compound  symmetry  system  theory  remark  result
the gas-phase reaction TaH5 → TaH4 + H  -  -  PBE0-D3(BJ)  -  interatomic distance from tantalum to the hydrogen atom of the leaving ligand in the reactant 1.780 angstrom; total bond order to the leaving ligand (Wiberg-Mayer analysis) 0.91; reciprocal of the compliance constant of the bond that breaks 198 N/m; Bader charge of the leaving ligand in the reactant -0.52 e; unrelaxed electronic dissociation energy 344 kJ/mol
4H-SiC  P63mc  W on Si's site, 4H polytype, quasi-cubic (k) Si site, neutral, 2 unpaired electrons, 1e20 defects/cm³, averaged over directions  r2SCAN + T-matrix and Boltzmann transport  this method missed its lab check; leaves out scattering by the defect's spin or reorientation  lattice thermal conductivity at 300 K with a boundary scattering length of 20 nm 25.9 W/(m K); lattice thermal conductivity at 300 K with a boundary scattering length of 100 nm 55.2 W/(m K); lattice thermal conductivity at 300 K with a boundary scattering length of 1000 nm 84.2 W/(m K)
amorphous indium gallium zinc oxide with an atomic ratio of In:Ga:Zn = 1:2:1  -  H atom (neighbours Ga at 1.64 Å (which has 3 O), Ga at 1.83 Å (4 O); nearest O at 2.60 and 2.64 Å) at an O vacancy holding one H (charge 0; as H on metal; the missing O was bonded to 1 In and 2 Ga; nearest metals Ga at 1.9 Å, Ga at 1.9 Å, Zn at 3.0 Å, Ga at 3.1 Å and Ga at 3.2 Å)  r2SCAN meta-GGA  not checked against measurements; a learned potential made the glass; this form is never the stable one in HSE06  isotropic ¹H HFCC 8 MHz; ¹H HFCC (smallest-magnitude principal component) 7.3 MHz; A$_{mid}$(¹H) (hyperfine principal value of intermediate magnitude) 7.5 MHz; strongest principal hyperfine coupling to the hydrogen-1 nucleus 9.2 MHz
amorphous In-Ga-Zn oxide (In:Ga:Zn = 1:3:2)  -  O atom (bonded to 1 In, 2 Ga and 1 Zn at 1.88 to 2.37 Å), defect-free, quenched sample 5  r2SCAN meta-GGA  such values missed their lab check; a learned potential made the glass  C_Q (e²qQ/h) of ¹⁷O 3.83 MHz; asymmetry parameter of the nuclear quadrupole interaction 0.47
tantalum metal  Im$\bar{3}$m, No. 229  relaxed shear on the (112) plane in the [$\bar{1}$$\bar{1}$1] direction at a fixed hydrostatic pressure of −2 GPa, stress and strain measured from equilibrium at that pressure  r2SCAN meta-GGA  past the first instability in r2SCAN  d(Ta–Ta) (most elongated Ta–Ta bond, shear strain γ = 17.5%) 3.615 angstrom; d(Ta–Ta) (most elongated Ta–Ta bond, shear strain γ = 19%) 3.641 angstrom; d(Ta–Ta) (most elongated Ta–Ta bond, shear strain γ = 21%) 3.678 angstrom; d(Ta–Ta) (most elongated Ta–Ta bond, shear strain γ = 24.5%) 3.744 angstrom
I-atom loss on electron ionization of gaseous CI$_2$ (products: CI⁺ + I + 2 e⁻)  -  -  CCSD(T)//ωB97X-D3(BJ)  -  thermochemical threshold at 0 K 10.42 eV
copper  Fm$\bar{3}$m, No. 225  pair of substitutional Mg and Cl atoms on the Cu sublattice, 108-site supercell, pair separation 4.42 Å, lattice-site separation 4.37 Å, 2 common host neighbors  r2SCAN meta-GGA  -  relaxation volume difference ΔΩ$_{rel}$ (pair minus sum of isolated defects) 0.5 Å³; maximum host-atom displacement 0.10 angstrom; Bader charge on Mg 1.53 e; minimum Mg-Cu distance 2.56 angstrom; displacement of Mg from the ideal lattice site 0.03 angstrom; Bader charge on Cl -0.61 e
gas-phase dissociative ionization e⁻ + c-C4HF7 → C4HF6⁺ (SMILES F[C]1C(F)C(F)(F)C1(F)F) + F + 2 e⁻  -  parent molecule: heptafluorocyclobutane  PBE0-D3(BJ)//ωB97X-D3(BJ)  -  thermochemical threshold at 0 K 14.26 eV
amorphous-like RuO$_2$ layer on Ru(0001) with 3.8 surface OH per nm² (modelling Ru's native oxide)  -  acetic acid adsorbed, supercell area of 1.57 nm²  transition-state theory on optB88-vdW//r2SCAN+rVV10  not checked against measurements; its electronic state is in doubt; one patch of a glass that a learned potential made  Arrhenius parameter E$_a$ of molecular desorption at 250 °C 1.27 eV; base-10 logarithm of the rate constant for desorption of the intact molecule in s⁻¹ at 150 °C 2.5; base-10 logarithm of the rate constant for desorption of the intact molecule in s⁻¹ at 250 °C 5.4; base-10 logarithm of the rate constant for desorption of the intact molecule in s⁻¹ at 350 °C 7.4; base-10 logarithm of the rate constant for desorption of the intact molecule in s⁻¹ at 450 °C 8.8
Ta(NtBu)(NEt2)3 adsorbed on amorphous Si3N4 with 4.3 NH2 and 4.3 NH per nm²  -  coverage 0.43 per nm², intact  rev-vdW-DF2//r2SCAN+rVV10  not checked against measurements; one small patch, and a learned potential made the glass; the surface is metastable, as it has a lower form  adsorption energy (negative if bound) -1.03 eV
BuSH adsorbed on TiN(111), with a full layer of O in the places of the next N  -  molecular adsorbate, areal density 1.08 nm⁻²  r2SCAN+rVV10  not checked against measurements; an idealized termination  adsorption energy (negative if bound) -0.62 eV
atomic O adsorbed on Pt(111)  -  -  RPBE//rev-vdW-DF2  the same calculation in rev-vdW-DF2 missed its lab check  formation energy relative to H$_2$O(g) and H$_2$(g) 1.54 eV
N on O's site in amorphous Ga-Zn oxide (Ga:Zn = 5:1)  -  at an O site originally bonded to Ga at 1.84 Å, Ga at 1.92 Å, Ga at 1.96 Å, Fermi level at the conduction band minimum, against ½N2 and ½O2  r2SCAN meta-GGA  a learned potential made the glass; not checked against measurements, and a related check on crystals missed; a single hole may be bound too weakly; one site in one model  ΔE$_f$ (charge 0) 4.64 eV
WOI on Si-terminated tetragonal WSi$_2$(112)  -  -  detailed balance with unit sticking on optB88-vdW//rev-vdW-DF2  the same calculation in rev-vdW-DF2 missed its lab check on binding energies  log10 k$_{des}$(200 °C) in s⁻¹ -45.6; log10 k$_{des}$(300 °C) in s⁻¹ -34.4; log10 k$_{des}$(400 °C) in s⁻¹ -26.5
an N dangling bond (backed by two Si) near the interface of nitrided SiO2 on Si(001)  -  2.0 Å into the amorphous SiO2 from interface 2  TASK  one site in one model; shallow levels aren't counted  thermodynamically stable charge state across the entire band gap of Si -1 e
reaction Ta(CH3O)* → Ta* + CH3O* on N-terminated ε-TaN(10-11)  -  -  optB88-vdW//rev-vdW-DF2  this method puts whole depositions too far uphill  reaction energy E$_{rxn}$, non-interacting separate adsorbates 0.47 eV